crystal, space group, method, ΔSO [eV]
Rb2LiLuBr6, Fm-3m, r2SCAN + SOC, 0.28